{"formula": "Ho2Co7B3", "sg": "P6/mmm", "xc": "DFT (r2SCAN)", "remark": "4f moments left out", "d(log moment)/d(log volume)": 1.09, "bulk modulus of elasticity [GPa]": 195}
{"formula": "Ba3YRh2O9", "sg": "P-3m1", "xc": "DFT (r2SCAN)", "d(log moment)/d(log volume)": 0.08, "bulk modulus of elasticity [GPa]": 152}
{"formula": "KCoH3", "sg": "P6_3/mmc", "xc": "DFT (r2SCAN)", "d(log moment)/d(log volume)": 0.17, "bulk modulus of elasticity [GPa]": 30.6}
{"formula": "ScHf4In5", "sg": "P4/mmm", "xc": "DFT (r2SCAN)", "d(log moment)/d(log volume)": 0.96, "bulk modulus of elasticity [GPa]": 98.5}
{"formula": "Ta4VGe3", "sg": "I4/mcm", "xc": "DFT (r2SCAN)", "d(log moment)/d(log volume)": 9.03, "bulk modulus of elasticity [GPa]": 201}
{"formula": "CoAg3Zn4", "sg": "P4/mmm", "xc": "DFT (r2SCAN)", "d(log moment)/d(log volume)": 0.98, "bulk modulus of elasticity [GPa]": 110}
{"formula": "La6ZnBi2", "sg": "P-62m", "xc": "r²SCAN+rVV10", "d(log moment)/d(log volume)": 0.55, "bulk modulus of elasticity [GPa]": 44.5}
{"formula": "Y6AgAl", "sg": "I4/mmm", "xc": "DFT (r2SCAN)", "d(log moment)/d(log volume)": 0.10, "bulk modulus of elasticity [GPa]": 50.8}
{"formula": "CsCr5Te8", "sg": "C2/m", "xc": "r²SCAN+rVV10", "d(log moment)/d(log volume)": 0.41, "bulk modulus of elasticity [GPa]": 40.2}
{"formula": "AgMnO3", "sg": "Cmmm", "xc": "r²SCAN+U", "d(log moment)/d(log volume)": 1.29, "bulk modulus of elasticity [GPa]": 166}
{"formula": "Ba4YPt3O12", "sg": "C2/m", "xc": "DFT (r2SCAN)", "d(log moment)/d(log volume)": 0.35, "bulk modulus of elasticity [GPa]": 108}
{"formula": "ordered MnSb0.25As0.75", "sg": "P-6m2", "xc": "DFT (r2SCAN)", "d(log moment)/d(log volume)": 0.81, "bulk modulus of elasticity [GPa]": 57.3}
{"formula": "K3Mn2O8", "sg": "R-3m", "xc": "r²SCAN+U", "d(log moment)/d(log volume)": 0.11, "bulk modulus of elasticity [GPa]": 32.2}
{"formula": "TaFe9Al2", "sg": "P4/mmm", "xc": "DFT (r2SCAN)", "d(log moment)/d(log volume)": 0.85, "bulk modulus of elasticity [GPa]": 173}
{"formula": "Co5Si", "sg": "C2/m", "xc": "DFT (r2SCAN)", "d(log moment)/d(log volume)": 0.68, "bulk modulus of elasticity [GPa]": 211}
{"formula": "RhPt8", "sg": "I4/mmm", "xc": "DFT (r2SCAN)", "d(log moment)/d(log volume)": 3.84, "bulk modulus of elasticity [GPa]": 255}